* Ba2SrSi3O9 (space group R-3m): SevenNet-l3i5+D3(BJ) (machine-learned potential) ΘD (elastic) 566.6 K
* CsRb2Ag3As2 (space group R-3m): r2SCAN incompressibility 24 GPa
* rock-salt indium phosphide (space group Fm-3m), Ag dopant on an In site (Ag_In), 1 out of 16: PBEsol mean density of states in a window of roughly ±0.4 eV centred on EF 0.466 states/eV per atom
* Ti2CuH2 (space group I4/mmm): optPBE-vdW mean density of states in a window of roughly ±0.4 eV centred on EF 0.766 states/eV per atom